Simulation summary

crystal	space group	functional	result
Ti5Re4Ga	P4/mmm	r²SCAN	Im ε_inter at ħω = 0.5 eV 59; Im ε_inter at ħω = 0.75 eV 44; Im ε_inter at ħω = 1 eV 35; Im ε_inter at ħω = 1.25 eV 18; Im ε_inter at ħω = 1.5 eV 17; Im ε_inter at ħω = 2 eV 23
BaIn2Al2	I4/mmm	r²SCAN	formation energy per atom -0.39 eV per atom